Computed values

a-InGaZnO (In:Ga:Zn = 4:1:1), O atom (neighbours Ga at 1.96 Å (which has 4 O), In at 2.11 Å (5 O), In at 2.16 Å (5 O), In at 2.65 Å (6 O); 1.96 Å from the defect) at an O vacancy (charge +2; the missing O was bonded to 3 In and 1 Ga; nearest metals In at 2.2 Å, In at 2.3 Å, In at 2.4 Å, Ga at 2.4 Å and In at 3.1 Å) by HSE06 ΔSCF on r2SCAN geometries (remark: not checked against measurements; a learned potential made the glass; without the cell's charged background, about 0.2 eV higher per unit of positive charge) -> E_B(O 1s) − ⟨E_B(O 1s, defect-free film)⟩ 0.69 eV
low-density non-crystalline InGaZnO₄ (mass density 5.24 g/cm³), O atom (bonded to 2 In and 1 Zn at 2.00 to 2.18 Å), quenched structure 2, no defects by r2SCAN (remark: such values missed their lab check; a learned potential made the glass) -> nuclear quadrupole coupling constant C_Q of ¹⁷O 5.67 MHz, η_Q 0.05
Cu [Fm3̄m], substitutional Be atom by r2SCAN -> relaxation volume in a 216-site supercell -3.0 Å^3, distance from the point-defect atom to the closest copper atom 2.49 Å, Q_Bader(Be), defect atom 1.26 e
monolayer MoSe₂ with an adsorbed Ru_4 cluster, unreacted with the surface by r2SCAN+rVV10 (remark: this method missed its lab check; the flat form isn't level) -> energy of the heaped or upright form less the flat-lying form -0.95 eV
gas-phase dissociative ionization e⁻ + MeCN → CMe⁺ + N + 2 e⁻, parent molecule: acetonitrile by ωB97M-V//ωB97X-D3(BJ) -> thermochemical reaction threshold ΔE(0 K) 17.55 eV
Ge [P6₃/mmc], (0001) intrinsic stacking fault with ...ABABCACA... stacking, with a periodicity of 53 Å by HSE06 on r2SCAN geometries -> calculated reference band gap, defect-free bulk 0.397 eV
amorphous Ga-Zn-O with Ga:Zn = 1:1, Ga atom (neighbours O at 1.83, 1.83 and 1.84 Å; H at 1.63 Å; nearest metal Ga at 2.79 Å; 1.63 Å from the defect) at an O vacancy holding one H (charge +1; as H on metal; the missing O was bonded to 2 Ga and 2 Zn; nearest metals Ga at 1.8 Å, Zn at 2.0 Å, Ga at 2.5 Å, Zn at 2.7 Å and Zn at 2.9 Å) by LAK ΔSCF on r2SCAN geometries (remark: not checked against measurements; a learned potential made the glass; without the cell's charged background, about 0.2 eV higher per unit of positive charge) -> E_B(Ga 2p) − ⟨E_B(Ga 2p, defect-free film)⟩ 0.01 eV
a-InGaZnO (In:Ga:Zn = 10:1:1), O atom (bonded to 3 In; to 4 In without the defect; 3.66 Å from the defect) at an O vacancy (charge 0; the missing O was bonded to 4 In; nearest metals In at 1.7 Å, In at 2.3 Å, In at 2.6 Å, In at 2.7 Å and Ga at 3.4 Å) by HSE06 on r2SCAN geometries (remark: such values missed their lab check; a learned potential made the glass; it may ionize in a larger cell) -> nuclear quadrupole coupling constant C_Q of ¹⁷O -3.31 MHz
the aqueous cleavage of the Zr-O bond of Zr(OH)2F-OZr(OH)3 (a cluster model of ZrO2) by HF2⁻, 3 further explicit waters, etchant at 1 mol/L, a path on which the metal first binds the new group by r2SCAN-D4/SMD//B3LYP-D4 (remark: this method missed its lab check; the change with temperature is unreliable; the metal has fewer neighbors than in many solids, so may react far more easily than its film; the metal may hold too few waters; ωB97M-V's barriers on metals are below measured ones; forms with a further bridge, which can be much lower, were left out) -> log10 of the reaction rate per bond in 1/s from the Eyring equation at 80 °C with 1 M etchant 5.0
CHCHC* dissociation to CHC* + CH* on Si-precovered CoSi(100) (Co/Si termination, 16.2 Si adatoms nm⁻²), 1.17 nm² of surface per periodic cell by optB88-vdW//rev-vdW-DF2 (remark: the same calculation in rev-vdW-DF2 missed its lab check on clean surfaces' barriers; the surface itself rearranges; the layer rearranges into a lower form than its reference; the layer is metastable; only an estimate, as no saddle converged) -> E_a from the adsorbed reactant 1.34 eV, reverse activation barrier from the separately adsorbed products 2.00 eV, TS energy shift, covered minus clean surface, gas-referenced -1.42 eV
gas-phase dissociative electron attachment e⁻ + Ge(OEt) → Ge + OEt⁻ by CCSD(T)//ωB97X-D3(BJ) (remark: not checked against measurements; an atom's spin-orbit lowering may be too small) -> thermochemical reaction threshold ΔE(0 K) 2.06 eV
clean RuAl(110), surface Ru atom (bonded to 6 Al and 4 Ru, and to Cl of the adsorbate; level with the adsorbate-free surface's top heavy atom; one of 2 alike) beside reacted SOCl2 (split into OS (on Al and Ru) and 2 × Cl (on Al and Ru)), 1.00 nm⁻² coverage by PBEsol ΔSCF on r2SCAN+rVV10 geometries (remark: its lab check passed, but had no case like this; other products may be lower) -> XPS chemical shift of Ru 3d5/2 from the substrate component -0.02 eV
PdTeI [P42/mmc], r2SCAN structure by PBEsol + Boltzmann transport with a constant mean free path (remark: the same calculation in r2SCAN missed its lab check; without dispersion, so weakly bound layers or chains may lie too far apart; so anisotropic that a polycrystal's value can lie far from the mean) -> ordinary Hall effect (OHE) coefficient in a weak a-axis magnetic field at 295 K (negative for electrons) -5.79 ×10⁻¹⁰ m³/C, R_H (ordinary, B → 0, B ∥ c, T = 295 K, negative if electron-like) -128 ×10⁻¹⁰ m³/C, ordinary R_H at 295 K (low-field limit, directional average, negative if electron-like) -46.4 ×10⁻¹⁰ m³/C
F on O's site in amorphous In-Ga oxide (In:Ga = 3:1), mean over sites, Fermi level at the conduction band minimum, against ½F2 and ½O2 by r2SCAN (remark: a learned potential made the glass; not checked against measurements; some sites trap no further electrons; some of its traps are shallow in r2SCAN, and may ionise in a larger cell) -> defect formation energy E^f[X^q] for q = -1 1.63 eV
β-Si₃N₄ [P6₃/m], O interstitial adjacent to a Si vacancy, charge +3, spin 1/2, about C1 symmetry, nucleus: N with 1 N at 1.36 Å and 2 Si at 1.77 to 1.83 Å, 1.36 Å from the atom with the most spin by HSE06 -> ¹⁴N isotropic hyperfine coupling constant 3.16 MHz, ¹⁴N anisotropic hyperfine constant b (A∥ = a + 2b) 6.33 MHz, ¹⁴N quadrupole coupling constant e²qQ/h 5.79 MHz, quadrupolar asymmetry parameter η_Q 0.70, spin-up minus spin-down electron count in the atom's Voronoi cell 0.107 electrons, N_s↑ − N_s↓ in the atom's PAW sphere 0.002 electrons
rock salt Al0.67Sc0.33N with Mg on 8.33% of the cation sites and Ti on 8.33% of the cation sites, stress-free, one quasi-random Al24Sc16Ti4Mg4N48 cell by r2SCAN (remark: the same calculation in r2SCAN+rVV10 missed its lab check) -> energy relative to the wurtzite phase 46.4 meV per formula unit
Ru substituting for Al at the Σ3 (112)[1-10] symmetric tilt grain boundary in CsCl-type IrAl, one solute atom per 0.88 nm² by r2SCAN (remark: not checked against measurements) -> free-surface minus interface segregation energy per solute atom (Rice-Wang, negative = embrittling), with the most stable site on either fracture surface 0.07 eV, ΔW_sep (solute at its lowest-energy fracture-surface site) 0.01 J/m², E_seg^FS (substitutional in bulk IrAl → lowest-energy site on either fracture surface, negative = bound) -1.21 eV
antipolar o-Hf₀.₅Zr₀.₅O₂ (210) film (Pbca, freestanding, 8 cation layers thick), indices in the a, b, c = 10.0, 5.2, 5.1 Å setting, Hf/Zr alternating plane by plane, adsorbate-free by r2SCAN+rVV10 (remark: not checked against measurements) -> mean nearest-neighbor cation–anion distance in cation layer 1 from the face with higher E_vac 2.069 Å, mean nearest-neighbor cation–anion distance in cation layer 2 from the face with higher E_vac 2.136 Å, mean nearest-neighbor cation–anion distance in cation layer 3 from the face with higher E_vac 2.137 Å, mean nearest-neighbor cation–anion distance in cation layer 4 from the face with higher E_vac 2.141 Å, mean nearest-neighbor cation–anion distance in cation layer 5 from the face with higher E_vac 2.141 Å, mean nearest-neighbor cation–anion distance in cation layer 6 from the face with higher E_vac 2.136 Å
α-cristobalite SiO₂(101) with 4.9 single Si-OH groups per nm², reaction O-Sn(NMe2)3* + OH → O-Sn(NMe2)2(NMeCH2)* + H2O (hydrogen abstraction by a radical; following O-H* + Sn(NMe2)4 → O-Sn(NMe2)3* + HNMe2; the grafted Sn is bonded to one O of the surface), cell cross-section 1.63 nm² parallel to the surface by HSE06-D3(BJ)//r2SCAN+rVV10 (remark: not checked against measurements; depends on whether the radical takes a hydrogen bond) -> E_TS relative to separated reactants -1.24 eV, E_a,rev (from adsorbed products) 0.43 eV
a shorted capacitor of tetragonal (P4mm) BaTiO3 (001) between SrO-ended SrRuO3(001) electrodes, 21 cation planes thick, ending in TiO2, cubic perovskite SrRuO3 strained to fit the film, abrupt single-domain model, planes counted from the interface that the polarization points away from by r2SCAN+rVV10 (remark: not checked against measurements) -> average cation charge from Bader analysis in cation layer 1 2.30 e, average cation charge from Bader analysis in cation layer 2 1.56 e, average cation charge from Bader analysis in cation layer 3 2.30 e, average cation charge from Bader analysis in cation layer 4 1.56 e, average cation charge from Bader analysis in cation layer 5 2.30 e, average cation charge from Bader analysis in cation layer 6 1.56 e
interstitial H at the (10 6̄ 4̄ 1)/(8 6̄ 2̄ 9̄) asymmetric grain boundary (70°) of hcp Ru, rank 58 among 112 sites, lowest MLIP energy first, solute density 0.99 nm⁻² by PBEsol (remark: not checked against measurements; it moved off that site as it relaxed) -> solute segregation energy with respect to the most stable solute site in bulk Ru (negative for attraction) -0.26 eV
beta-Ga₂O₃, H interstitial adjacent to a C dopant on an O site, charge 0, spin 1/2, on the O site with 3 Ga at a mean 1.91 Å, about Cs symmetry, nucleus: O with 4 Ga at 1.87 to 2.09 Å, 2.87 Å from the atom with the most spin, mean of 2 alike by PBEsol on HSE06 geometries (remark: this charge is never the stable one) -> isotropic part of the ¹⁷O hyperfine tensor -6.46 MHz, ¹⁷O dipolar hyperfine coupling T (A∥ = a_iso + 2T) -5.56 MHz, eQV_zz/h at the ¹⁷O nucleus -2.50 MHz, spin-up minus spin-down electron count in the atom's Voronoi cell 0.033 electrons
gaseous ZrOI2, name: diiodooxozirconium by ωB97X-D3(BJ) -> net Hirshfeld charge on the Zr atom 0.76 e, net Hirshfeld charge on the O atom -0.43 e, partial charge per I atom (Hirshfeld) -0.16 e
monoclinic RhBi₂, relaxed using the r2SCAN functional, b the shortest axis and c the longest by r2SCAN with spin–orbit coupling + Boltzmann transport with a constant mean free path (remark: the same calculation in r2SCAN missed its lab check; its Fermi surface is small, so slight doping could change this greatly; so anisotropic that a polycrystal's value can lie far from the mean) -> ordinary R_H at 295 K (low-field limit, directional average, negative if electron-like) 47.7 ×10⁻¹⁰ m³/C
the aqueous cleavage of the Si-C bond of Si(OH)3-CH2SiH3 (a cluster model of SiC or SiCO) by F⁻, 2 further explicit waters, etchant at 1 mol/L, associative path by ωB97M-V/SMD//B3LYP-D4 (remark: this method missed its lab check) -> contribution of the gas-phase electronic energy to Δ‡G at T = 25 °C -65.1 kJ mol⁻¹, continuum solvation contribution to ΔG‡ at 25 °C 127.8 kJ mol⁻¹, zero-point correction to the Gibbs free energy barrier at 25 °C 4.1 kJ mol⁻¹, thermal enthalpy contribution to the Gibbs free energy of activation at 25 °C -1.1 kJ mol⁻¹, -TΔS term in the Gibbs free energy barrier at 25 °C 51.6 kJ mol⁻¹
a-InGaZnO (In:Ga:Zn = 1:1:2), O atom (neighbours Ga at 1.88 Å (which has 5 O), In at 2.04 Å (5 O), In at 2.18 Å (4 O); 3.87 Å from the defect) at an O vacancy holding one H (charge -1; as H on metal; the missing O was bonded to 1 In, 1 Ga and 2 Zn; nearest metals In at 1.7 Å, In at 2.1 Å, Zn at 2.2 Å, Ga at 2.7 Å and Zn at 3.2 Å) by HSE06 on r2SCAN geometries (remark: such values missed their lab check; a learned potential made the glass; metals trap two of the electrons, and in HSE06 such forms are almost never as stable as charge +1; includes a lasting rearrangement of the glass) -> nuclear quadrupole coupling constant C_Q of ¹⁷O 3.69 MHz, η_Q 0.55
the CsCl-type RuAl(110) / about 10 Å of melt-quenched Ti3SiN4 / CsCl-type RuAl(110) junction, the lowest in energy of 3 small samples, listed from the bottom up, close-packed rows parallel by PBEsol + Landauer transport (remark: the same calculation in r2SCAN missed its lab check on sharp joins of pure metals; a learned potential made the glass) -> resistance-area product 8.50 fΩ m², mean electron reflectivity 92.1 %, area-normalised Landauer conductance, G/A 0.1083 ×10¹⁵ S/m²
isolated neutral O–Lu atom pair, lowest state found, E(AB) − E(A) − E(B) by scalar-relativistic ωB97M-V (remark: not checked against measurements) -> energy relative to the separated atoms at R = 1.1 Å 23.43 eV, energy relative to the separated atoms at R = 1.2 Å 11.35 eV, energy relative to the separated atoms at R = 1.3 Å 3.706 eV, energy relative to the separated atoms at R = 1.4 Å -1.151 eV, energy relative to the separated atoms at R = 1.5 Å -4.112 eV
the gas-phase dissociation Ge(OH)(hfac)⁻ → Ge(hfac) + OH⁻, hfac: hexafluoroacetylacetonato by ωB97M-V//ωB97X-D3(BJ) (remark: not checked against measurements) -> energy change on dissociation at 0 K 4.27 eV
In_4 cluster on graphene, unreacted with the surface by r2SCAN+rVV10 (remark: this method missed its lab check) -> energy of the heaped or upright form less the flat-lying form 0.42 eV
HfO₂:(Al,Nb) in the polar Pca2₁ phase, on 3.12% and 3.12% of cation sites respectively, no applied stress, one SQS realization with cell contents Hf₃₀AlNbO₆₄ by HSE06 (remark: not checked against measurements) -> average high-frequency dielectric constant ε_∞ 4.44
NiSi₂ [Fm3̄m], B dopant on a Si site by RPBE (remark: not checked against measurements; the real crystal may never be dilute in its defects) -> ΔE_f relative to the most stable B site (Ni-rich limit set by E_f = 0 for a native defect) 0.00 eV, ΔE_f relative to the most stable B site (Si-rich limit set by E_f = 0 for a native defect) 1.23 eV, ΔE_f relative to the most stable B site (midpoint chemical potentials) 0.24 eV